Compound, Case, Method, Result
intermediate complex in the gas-phase insertion reaction of MoO2I2 with SiF2 forming MoO2(SiF2I)I, "singlet, both breaking and forming bonds present", ωB97X-D3(BJ), entropy at 298 K and 1 bar relative to the separated reactants -168.0 J/(mol K); total Hirshfeld charge on the first reactant's atoms -0.05 e
an intermediate of the gas-phase ligand exchange Ti(N(CH3)2)4 + AlH(CH3)2 → TiH(N(CH3)2)3 + Al(N(CH3)2)(CH3)2, "singlet, with both the old and the new bonds", ωB97X-D3(BJ), entropy at 298 K and 1 bar relative to the separated reactants -212.3 J/(mol K); Ti-Al distance (additional bond between the two reactants) 2.89 Å; Ti-Al Mayer bond order (additional bond between the two reactants) 0.15; total Hirshfeld charge on the first reactant's atoms 0.16 e
reactant complex of the gas-phase reaction Ru(cymene) + Si(OH)(NH2)3 → RuH(OSi(NH2)3)(cymene), triplet; second reactant: a molecular model of a silanol on nitride; surface modeled: silicon nitride; cymene: p-cymene, ωB97X-D3(BJ) (ωB97X-V for some structures), entropy at 298 K and 1 bar relative to the separated reactants -194.2 J/(mol K)
reactant complex of the gas-phase abstraction Ru(C2H5)Cp(CO)2 + NH2 → Ru(C2H4)Cp(CO)2 + NH3, doublet state, ωB97X-D3(BJ), entropy at 298 K and 1 bar relative to the separated reactants -104.3 J/(mol K); total Hirshfeld charge on the first reactant's atoms -0.03 e; net spin population on the first reactant's atoms 0.02
product complex of the gas-phase protolysis Co(acac)2 + HCl → Co(acac)Cl + Hacac, "quartet; Hacac: acetylacetone (enol), acac: acetylacetonate", ωB97X-D3(BJ), entropy at 298 K and 1 bar relative to the separated reactants -122.1 J/(mol K); total Hirshfeld charge on the first reactant's atoms 0.22 e; net spin population on the first reactant's atoms 2.90
prereaction complex for the ligand exchange MoOF4(g) + Al(CH3)3(g) → MoO(CH3)F3(g) + Al(CH3)2F(g), spin singlet, ωB97X-D3(BJ), entropy at 298 K and 1 bar relative to the separated reactants -144.1 J/(mol K); total Hirshfeld charge on the first reactant's atoms 0.21 e
reactant complex of the gas-phase oxidative addition Ru(tmm)(CO)2 + SiH2Cl2 → Ru(SiH2Cl)(tmm)Cl(CO)2, singlet; tmm: trimethylenemethane, ωB97X-D3(BJ), entropy at 298 K and 1 bar relative to the separated reactants -179.3 J/(mol K); Ru-H distance (additional bond between the two reactants) 1.65 Å; Ru-H Mayer bond order (additional bond between the two reactants) 0.50; C-Si distance (additional bond between the two reactants) 2.85 Å; C-Si Mayer bond order (additional bond between the two reactants) 0.15; total Hirshfeld charge on the first reactant's atoms 0.19 e
pre-reaction complex in the gas-phase reaction of CH3CH2OH with cyclo[OSiH2OSiH2] to give CH3CH2OSiH2OSiH2OH, singlet; second reactant: a molecular model of a siloxane ring of two Si; surface modeled: silica, ωB97X-D3(BJ), entropy at 298 K and 1 bar relative to the separated reactants -143.0 J/(mol K); total Hirshfeld charge on the first reactant's atoms 0.18 e
reactant complex of the gas-phase protolysis Al(N(CH3)2)3 + HCOOH → Al(N(CH3)2)2(HCOO) + HN(CH3)2, spin singlet, ωB97X-D3(BJ), entropy at 298 K and 1 bar relative to the separated reactants -138.1 J/(mol K); total Hirshfeld charge on the first reactant's atoms -0.20 e
product complex of the gas-phase ligand exchange ScCp3 + AlH3 → ScHCp2 + AlH2Cp, spin singlet, ωB97X-D3(BJ), entropy at 298 K and 1 bar relative to the separated reactants -127.7 J/(mol K); Sc-Al distance (additional bond between the two reactants) 2.84 Å; Sc-Al Mayer bond order (additional bond between the two reactants) 0.35; Sc-H distance (additional bond between the two reactants) 1.97 Å; Sc-H Mayer bond order (additional bond between the two reactants) 0.40; total Hirshfeld charge on the first reactant's atoms 0.11 e
the reactant complex of the gas-phase reaction MoOCl4 + Si(O)(OSiH3)2 → MoO(OSiCl(OSiH3)2)Cl3, "singlet; second reactant: a molecular model of a silanone, which is an Si=O; surface modeled: silica", ωB97X-D3(BJ), entropy at 298 K and 1 bar relative to the separated reactants -185.7 J/(mol K); Mo-O distance (additional bond between the two reactants) 2.28 Å; Mo-O Mayer bond order (additional bond between the two reactants) 0.26; total Hirshfeld charge on the first reactant's atoms 0.34 e
the product complex of the gas-phase abstraction RuOF4 + SiH3 → RuOF3 + SiH3F, doublet, ωB97X-D3(BJ), entropy at 298 K and 1 bar relative to the separated reactants -115.4 J/(mol K); total Hirshfeld charge on the first reactant's atoms -0.27 e; net spin population on the first reactant's atoms 1.00
reactant complex of the gas-phase protolysis Pt(CH3)2(cod) + HCl → Pt(CH3)(cod)Cl + CH4, "singlet; cod: 1,5-cyclooctadiene", ωB97X-D3(BJ), entropy at 298 K and 1 bar relative to the separated reactants -125.6 J/(mol K); total Hirshfeld charge on the first reactant's atoms 0.07 e
product complex of the gas-phase ligand exchange WOCl4 + Al(N(CH3)2)3 → WO(N(CH3)2)Cl3 + Al(N(CH3)2)2Cl, spin singlet, ωB97X-D3(BJ), entropy at 298 K and 1 bar relative to the separated reactants -174.5 J/(mol K); Cl-Al distance (additional bond between the two reactants) 2.28 Å; Cl-Al Mayer bond order (additional bond between the two reactants) 0.63; total Hirshfeld charge on the first reactant's atoms -0.11 e
reactant complex of the gas-phase reaction HfCpCl3 + HOSiH2OSiH2OH → Hf(OSiH2OSiH2OH)Cl3 + CpH, singlet; path: direct proton transfer from the second OH; second reactant: a molecular model of a pair of neighbouring silanols; surface modeled: silica, ωB97X-D3(BJ), entropy at 298 K and 1 bar relative to the separated reactants -233.2 J/(mol K); Hf-O distance (additional bond between the two reactants) 2.38 Å; Hf-O Mayer bond order (additional bond between the two reactants) 0.35; total Hirshfeld charge on the first reactant's atoms -0.21 e
product complex (PC) for the ligand exchange SiCl4(g) + Al(C2H5)3(g) → SiCl3CH2CH3(g) + Al(C2H5)2Cl(g), spin singlet, ωB97X-D3(BJ), entropy at 298 K and 1 bar relative to the separated reactants -155.8 J/(mol K); Cl-Al distance (additional bond between the two reactants) 2.59 Å; Cl-Al Mayer bond order (additional bond between the two reactants) 0.29; total Hirshfeld charge on the first reactant's atoms -0.02 e
pre-reaction complex in the gas-phase reaction of MoCl5 with Si(OOH)(OSiH3)3 to give Mo(OOSi(OSiH3)3)Cl4 and HCl, doublet; second reactant: a molecular model of a hydroperoxide; surface modeled: silica, ωB97X-D3(BJ), entropy at 298 K and 1 bar relative to the separated reactants -218.4 J/(mol K); Mo-O distance (additional bond between the two reactants) 2.26 Å; Mo-O Mayer bond order (additional bond between the two reactants) 0.24; total Hirshfeld charge on the first reactant's atoms -0.01 e; net spin population on the first reactant's atoms 0.98
an intermediate of the gas-phase ligand exchange TaCl5 + AlI3 → TaCl4I + AlClI2, "singlet, with both the old and the new bonds", ωB97X-D3(BJ), entropy at 298 K and 1 bar relative to the separated reactants -168.8 J/(mol K); total Hirshfeld charge on the first reactant's atoms 0.05 e
reactant complex of the gas-phase oxidative addition Rh(EtCp) + NH3 → RhH(EtCp)(NH2), triplet electronic state, ωB97X-D3(BJ), entropy at 298 K and 1 bar relative to the separated reactants -134.1 J/(mol K); total Hirshfeld charge on the first reactant's atoms -0.20 e; net spin population on the first reactant's atoms 1.95
the reactant complex of the gas-phase ligand exchange HfF4 + Zn(C2H5)2 → Hf(C2H5)F3 + Zn(C2H5)F, singlet, ωB97X-D3(BJ), entropy at 298 K and 1 bar relative to the separated reactants -161.1 J/(mol K); total Hirshfeld charge on the first reactant's atoms -0.21 e
an intermediate of the gas-phase protolysis NbCl5 + N2H4 → Nb(NH2NH)Cl4 + HCl, "singlet, whose only reacting bonds are the old H-N and the new Nb-N", ωB97X-D3(BJ), entropy at 298 K and 1 bar relative to the separated reactants -162.7 J/(mol K); Cl-H distance (additional bond between the two reactants) 1.96 Å; Cl-H Mayer bond order (additional bond between the two reactants) 0.28; total Hirshfeld charge on the first reactant's atoms -0.31 e
reactant complex of the gas-phase ligand exchange Rh(acac)(cod) + BH3 → RhH(cod) + BH2OC(CH3)(CHC(CH3)(O)), "singlet; acac: acetylacetonate, cod: 1,5-cyclooctadiene", ωB97X-D3(BJ), entropy at 298 K and 1 bar relative to the separated reactants -145.9 J/(mol K); C-B distance (additional bond between the two reactants) 1.76 Å; C-B Mayer bond order (additional bond between the two reactants) 0.63; total Hirshfeld charge on the first reactant's atoms 0.41 e
reactant complex of the gas-phase reaction Hf(CH3O)(MeCp)2(CH3) + C6H5OH → Hf(OC6H5)(CH3O)(MeCp)(CH3) + MeCpH, "singlet; second reactant: a molecular model of a phenolic hydroxyl; surface modeled: an oxidised carbon mask, or a resist; MeCpH: 1-methylcyclopentadiene", ωB97X-D3(BJ), entropy at 298 K and 1 bar relative to the separated reactants -186.8 J/(mol K); total Hirshfeld charge on the first reactant's atoms 0.08 e
product complex (PC) for the ligand exchange ZnCl2(g) + Al(CH3)3(g) → Zn(CH3)Cl(g) + Al(CH3)2Cl(g), spin singlet, ωB97X-D3(BJ), entropy at 298 K and 1 bar relative to the separated reactants -143.9 J/(mol K); Cl-Al distance (additional bond between the two reactants) 2.30 Å; Cl-Al Mayer bond order (additional bond between the two reactants) 0.60; total Hirshfeld charge on the first reactant's atoms 0.16 e
product complex (PC) for the ligand exchange TiF4(g) + Al(CH3)3(g) → Ti(CH3)F3(g) + Al(CH3)2F(g), spin singlet, ωB97X-D3(BJ), entropy at 298 K and 1 bar relative to the separated reactants -153.1 J/(mol K); F-Al distance (additional bond between the two reactants) 1.84 Å; F-Al Mayer bond order (additional bond between the two reactants) 0.54; total Hirshfeld charge on the first reactant's atoms -0.14 e
reactant complex of the gas-phase reaction Ru(C2H5)Cp(CO) + Si(OH)(OSiH3)3 → RuH(OSi(OSiH3)3)(C2H5)Cp(CO), singlet; second reactant: a molecular model of a lone silanol; surface modeled: silica, ωB97X-D3(BJ), entropy at 298 K and 1 bar relative to the separated reactants -211.4 J/(mol K); total Hirshfeld charge on the first reactant's atoms 0.15 e
pre-reaction complex of the gas-phase addition WO2Cl2 + HCHO → W(HCOO)(OH)Cl2, spin singlet, ωB97X-D3(BJ), entropy at 298 K and 1 bar relative to the separated reactants -148.3 J/(mol K); W-O distance (additional bond between the two reactants) 2.51 Å; W-O Mayer bond order (additional bond between the two reactants) 0.18; total Hirshfeld charge on the first reactant's atoms -0.17 e
reactant complex of the gas-phase ligand exchange Nb((CH3)3CN)(N(CH3)2)3 + AlH3 → NbH((CH3)3CN)(N(CH3)2)2 + AlH2(N(CH3)2), spin singlet, ωB97X-D3(BJ), entropy at 298 K and 1 bar relative to the separated reactants -166.2 J/(mol K); Nb-Al distance (additional bond between the two reactants) 2.87 Å; Nb-Al Mayer bond order (additional bond between the two reactants) 0.25; N-Al distance (additional bond between the two reactants) 1.90 Å; N-Al Mayer bond order (additional bond between the two reactants) 0.73; total Hirshfeld charge on the first reactant's atoms 0.26 e
the product complex of the gas-phase ligand exchange Zn(C2H5)2 + AlH3 → ZnH(C2H5) + AlH2(C2H5), singlet, ωB97X-D3(BJ), entropy at 298 K and 1 bar relative to the separated reactants -143.3 J/(mol K); Zn-Al distance (additional bond between the two reactants) 2.52 Å; Zn-Al Mayer bond order (additional bond between the two reactants) 0.34; Zn-H distance (additional bond between the two reactants) 1.76 Å; Zn-H Mayer bond order (additional bond between the two reactants) 0.47; total Hirshfeld charge on the first reactant's atoms 0.07 e
the reactant complex of the gas-phase abstraction Ir(MeCp)(chd) + CH3 → Ir(cyclo[CH2CHCHCHCHCH])(MeCp) + CH4, "doublet; chd: 1,3-cyclohexadiene", ωB97X-D3(BJ), entropy at 298 K and 1 bar relative to the separated reactants -98.9 J/(mol K); total Hirshfeld charge on the first reactant's atoms 0.00 e; net spin population on the first reactant's atoms 0.02
reactant complex of the gas-phase reaction Si(CH3)3(N(CH3)2) + Si(OH)(OSiH3)3 → Si(OH)(CH3)3 + Si(OSiH3)3(N(CH3)2), singlet; second reactant: a molecular model of a lone silanol; surface modeled: silica, ωB97X-D3(BJ), entropy at 298 K and 1 bar relative to the separated reactants -203.0 J/(mol K); N-H distance (additional bond between the two reactants) 1.72 Å; N-H Mayer bond order (additional bond between the two reactants) 0.12; total Hirshfeld charge on the first reactant's atoms 0.17 e
product complex (PC) of Si(OCH3)3(CH2CH2CH3)(g) + Si(NH2)4(g) → Si(NH2)(OCH3)2(CH2CH2CH3)(g) + Si(NH2)3(OCH3)(g), singlet; second reactant: a molecular model of an amino group; surface modeled: silicon nitride, ωB97X-D3(BJ), entropy at 298 K and 1 bar relative to the separated reactants -172.7 J/(mol K); total Hirshfeld charge on the first reactant's atoms -0.04 e